DFT results

formula, space group, system, functional, remark, highest optical phonon frequency at Γ [1/cm]
AlBN2, Cm, +0.75% biaxial strain in the (001) plane, rev-vdW-DF2, without LO-TO splitting, 1107
BaHgSbH, P4/nmm, -, HSE06, without LO-TO splitting, 716
Co₈N, Fm3̄m, with the lattice vectors of Mn₈N, PBEsol, without LO-TO splitting, 587
WIrGe, F4̄3m, -, HISS+SOC, without LO-TO splitting, 223
SrZnSb, P63/mmc, -, PBEsol, without LO-TO splitting, 213
K2Ca2BiAs, P4mm, -, PBEsol, without LO-TO splitting, 208
Ba2CuO2F, R-3m, +1% biaxial strain in the (0001) plane, PBEsol, without LO-TO splitting, 641
BaMg2Zn2, C2/m, -, HSE06, without LO-TO splitting, 232
CsRbHOI, Cm, -, PBEsol, without LO-TO splitting, 3640
CsCo₂P₂, I4/mmm, "+1.6% [001] uniaxial strain, lateral dimensions fixed", r2SCAN, without LO-TO splitting, 388
TaNb₂Ti₂N₅, P3m1, -, PBEsol, without LO-TO splitting, 632
NaLiZrSe3, C2/m, "+1.6% biaxial strain in the (001) plane, other dimensions held", r2SCAN, without LO-TO splitting, 272